According to HSE06+D3(BJ)//r2SCAN+rVV10, a 2-atom Pd cluster on Si(100)-(2×1), with one H on each dimer atom (lowest form found, including any reaction with the surface) (remark: the same calculation in r2SCAN+rVV10 missed its lab check; an atom lies within the surface; it reacts with the surface, and a lower structure may well be missing) has a per-atom dissociation energy of the supported cluster into isolated adatoms of -0.05 eV and a per-atom atomisation energy of the adsorbed cluster into gas-phase atoms, leaving the clean slab of 3.59 eV.

At the r2SCAN+rVV10 level, a 3-atom Fe cluster on α-cristobalite SiO2(101) with 2.4 OSiMe3 and 2.4 OH per nm² (lowest form found, unreacted with the surface) (remark: this method missed its lab check; may include a change of the surface itself; an atom lies within the surface; rests on an intact structure that is metastable against reacting with the surface) shows a per-atom dissociation energy of the supported cluster into isolated adatoms of 1.15 eV, an energy required to detach a single atom from the cluster onto the bare surface as an isolated adatom of 2.08 eV, an energy per atom relative to the bulk metal of 3.00 eV and a per-atom atomisation energy of the adsorbed cluster into gas-phase atoms, leaving the clean slab of 1.89 eV.

According to r2SCAN+rVV10, Ag_2 cluster on the clean RuO₂(110) surface (lowest-lying isomer found, unreacted with the support) (remark: this method missed its lab check; the slab's magnetism may be an artefact; a cluster changed between flat and heaped in this method) has a per-atom dissociation energy of the supported cluster into isolated adatoms of 0.59 eV, an energy required to detach a single atom from the cluster onto the bare surface as an isolated adatom of 1.18 eV, an energy per atom relative to the bulk metal of 0.87 eV and a per-atom atomisation energy of the adsorbed cluster into gas-phase atoms, leaving the clean slab of 2.30 eV.

According to r2SCAN+rVV10, Ru_2/α-Al₂O₃(0001) (fluorinated surface, 15.3 bridging F nm⁻²) (lowest-lying isomer found, unreacted with the support) (remark: this method missed its lab check) has a per-atom dissociation energy of the supported cluster into isolated adatoms of 1.40 eV, an energy required to detach a single atom from the cluster onto the bare surface as an isolated adatom of 2.80 eV, an energy per atom relative to the bulk metal of 5.10 eV and a per-atom atomisation energy of the adsorbed cluster into gas-phase atoms, leaving the clean slab of 1.57 eV.

At the rev-vdW-DF2 level, Mo_5 cluster on the hydroxylated (1̄11) surface of monoclinic HfO₂ with 2.3 nm⁻² terminal OH and 2.3 nm⁻² bridging OH (lowest-lying isomer found, unreacted with the support) (remark: the same calculation in r2SCAN+rVV10 missed its lab check; the intact adatom is only metastable; rests on an intact structure that is metastable against reacting with the surface) shows a per-atom dissociation energy of the supported cluster into isolated adatoms of 2.40 eV and an energy required to detach a single atom from the cluster onto the bare surface as an isolated adatom of 2.89 eV.

According to PBEsol, Mn_5 cluster adsorbed on Rh(111) (lowest-lying isomer found, unreacted with the support) (remark: the same calculation in r2SCAN+rVV10 missed its lab check) has a per-atom dissociation energy of the supported cluster into isolated adatoms of 0.25 eV, an energy required to detach a single atom from the cluster onto the bare surface as an isolated adatom of 0.42 eV, a per-atom atomisation energy of the adsorbed cluster into gas-phase atoms, leaving the clean slab of 4.23 eV and a ΔE of fission into supported clusters of size 3 and 2 of 0.58 eV.

At the r2SCAN+rVV10 level, niobium cluster (n = 5) on a bare TiN(111) substrate with an titanium-terminated surface (lowest-lying isomer found, unreacted with the support) (remark: this method missed its lab check; the program warned about an electronic state; the slab's magnetism may be an artefact) shows a per-atom dissociation energy of the supported cluster into isolated adatoms of 0.61 eV and an energy required to detach a single atom from the cluster onto the bare surface as an isolated adatom of 0.77 eV.

At the r2SCAN+rVV10 level, Cu_4 supported on non-terminated Ge(100) with a p(2×2) buckled-dimer structure (lowest-lying isomer found, unreacted with the support) (remark: this method missed its lab check; an atom lies within the surface; includes the cost of raising sunken adatoms to the surface) shows a per-atom dissociation energy of the supported cluster into isolated adatoms of -0.06 eV.